{"compound": "LaCo2SnSi", "space_group": "I4mm", "system": "on the lattice of LaCo2SiGe", "method": "HSE06 hybrid DFT", "softest optical mode frequency at q = 0 (negative if unstable) [cm-1]": 155.6}
{"compound": "SrZnSi", "space_group": "P63/mmc, #194", "method": "DFT (PBEsol)", "softest optical mode frequency at q = 0 (negative if unstable) [cm-1]": 88.58}
{"compound": "Ba2Sb2O7", "space_group": "Imma", "method": "MACE-MPA-0 (machine-learned potential)", "softest optical mode frequency at q = 0 (negative if unstable) [cm-1]": 37.10}
{"compound": "TlSbF4", "space_group": "C2, #5", "system": "under biaxial strain of -1% in the (001) plane", "method": "MACE-MPA-0 (machine-learned potential)", "softest optical mode frequency at q = 0 (negative if unstable) [cm-1]": 29.66}
{"compound": "C54 titanium digermanide", "space_group": "Fddd, #70", "system": "under biaxial strain of -1% in the (100) plane", "method": "DFT (PBEsol)", "softest optical mode frequency at q = 0 (negative if unstable) [cm-1]": 93.26}
{"compound": "Ag4In3GaO8", "space_group": "P-3m1, #164", "method": "r2SCAN meta-GGA", "softest optical mode frequency at q = 0 (negative if unstable) [cm-1]": 15.51, "isotropic average of the lattice thermal conductivity tensor at 300 K [W/(m K)]": 9.926, "phonon thermal conductivity κ_ph in the plane normal to c at 300 K [W/(m K)]": 8.774, "lattice thermal conductivity parallel to c (300 K) [W/(m K)]": 12.23, "directionally averaged lattice thermal conductivity at 300 K without isotope scattering [W/(m K)]": 9.984}
{"compound": "SrZnGa4", "space_group": "P6/mmm, #191", "method": "DFT (PBEsol)", "softest optical mode frequency at q = 0 (negative if unstable) [cm-1]": 52.08}
{"compound": "CoPt2Ni2", "space_group": "I4mm, #107", "method": "r2SCAN meta-GGA", "softest optical mode frequency at q = 0 (negative if unstable) [cm-1]": 54.53}
{"compound": "Na2MgHgF6", "space_group": "R3", "system": "+0.5% uniaxial strain along [1-100]", "method": "r2SCAN meta-GGA", "softest optical mode frequency at q = 0 (negative if unstable) [cm-1]": 104.4, "mean high-frequency relative permittivity": 2.213, "mean long-wavelength refractive index": 1.488}
{"compound": "AlBAs2", "space_group": "P-4m2, #115", "method": "DFT (PBEsol)", "softest optical mode frequency at q = 0 (negative if unstable) [cm-1]": 70.55}
{"compound": "CaMgAgGa", "space_group": "F-43m, #216", "method": "DFT (PBEsol)", "softest optical mode frequency at q = 0 (negative if unstable) [cm-1]": 80.40, "λ": 0.642, "electron mean free path (EMFP) at 300 K [nm]": 5.688}
{"compound": "Li2Nb2Se3S", "space_group": "P3m1, #156", "system": "+1.5% [11-20] uniaxial strain", "method": "HSE06 hybrid DFT", "softest optical mode frequency at q = 0 (negative if unstable) [cm-1]": 47.26}
{"compound": "Sn2PbSi5", "space_group": "P-42m", "method": "DFT (PBEsol)", "softest optical mode frequency at q = 0 (negative if unstable) [cm-1]": 50.96}
{"compound": "TaPtGa", "space_group": "F-43m, #216", "method": "PET-OMat-S (machine-learned potential)", "softest optical mode frequency at q = 0 (negative if unstable) [cm-1]": 170.6}
{"compound": "TlCdRhF6", "space_group": "P312, #149", "method": "HSE06 hybrid DFT", "softest optical mode frequency at q = 0 (negative if unstable) [cm-1]": 47.71}
{"compound": "Hf4RhIn", "space_group": "P4/mmm, #123", "method": "MACE-MPA-0 (machine-learned potential)", "softest optical mode frequency at q = 0 (negative if unstable) [cm-1]": 51.09}
{"compound": "I2Br", "space_group": "C2", "system": "+1% uniaxial strain along [010]", "method": "rVV10", "softest optical mode frequency at q = 0 (negative if unstable) [cm-1]": 26.37}
{"compound": "Nb2FePtSn2", "space_group": "I-42d, #122", "system": "under biaxial strain of +3% in the (100) plane, other dimensions fixed", "method": "HSE06 hybrid DFT", "softest optical mode frequency at q = 0 (negative if unstable) [cm-1]": 78.64}
{"compound": "rock salt cadmium(II) selenide", "system": "under biaxial strain of +2% in the (001) plane, other dimensions fixed", "method": "HSE12", "softest optical mode frequency at q = 0 (negative if unstable) [cm-1]": 42.85}
{"compound": "GaAl5SbAs5", "space_group": "P3m1, #156", "system": "under biaxial strain of -1.5% in the (0001) plane", "method": "DFT (PBEsol)", "softest optical mode frequency at q = 0 (negative if unstable) [cm-1]": 36.18}
{"compound": "EuPtSn2Si", "space_group": "I4mm, #107", "method": "HSE06 hybrid DFT", "softest optical mode frequency at q = 0 (negative if unstable) [cm-1]": 71.43}
{"compound": "CsRb2At3", "space_group": "P-3m1, #164", "system": "under biaxial strain of +1% in the (0001) plane", "method": "DFT (PBEsol)", "softest optical mode frequency at q = 0 (negative if unstable) [cm-1]": 29.57, "mean high-frequency relative permittivity": 3.164, "mean long-wavelength refractive index": 1.779, "refractive index difference n_e − n_o": 0.001}
{"compound": "CaBiS3", "space_group": "C2/m", "method": "DFT (PBEsol)", "softest optical mode frequency at q = 0 (negative if unstable) [cm-1]": 17.51, "mean high-frequency relative permittivity": 9.432, "mean long-wavelength refractive index": 3.071}
{"compound": "CaO3", "space_group": "Aea2", "method": "MACE-MPA-0 (machine-learned potential)", "softest optical mode frequency at q = 0 (negative if unstable) [cm-1]": 124.5}